First-principles data

According to DFT-HSE06, trigonal RbKSeS (P3m1) has a theoretical bandgap of 2.1 eV.

At the r2SCAN+D3(BJ) level, Zr2SnPtSe8 (P3m1) (+2% biaxial strain in the (0001) plane) shows a theoretical bandgap of 0.2 eV.

At the GW (G0W0 from HSE06) level, hexagonal NaGeSb (P6₃mc) shows a theoretical bandgap of 0.7 eV.

At the r2SCAN0 level, rhombohedral erbium oxyfluoride shows a theoretical bandgap of 7.9 eV.

According to TASK, triclinic PdSe₂Br₂Cl₄ (P1̄) (at 6 GPa) (remark: doubtful: the cells may differ in a second way, such as a distortion that only some of them made, so their differences needn't come from the stated change) has a theoretical bandgap of 1.4 eV.

According to HISS, LaScGa2 (P4/mmm) (+1% uniaxial strain along [001]) has a theoretical bandgap of 0.0 eV.

At the DFT-HSE06 level, tetragonal SrZn₂Al₂ (P4/mmm) shows a theoretical bandgap of 0.0 eV.

At the r2SCANh+SOC level, rhombohedral SnMoS₄ (R3m) shows a theoretical bandgap of 0.6 eV.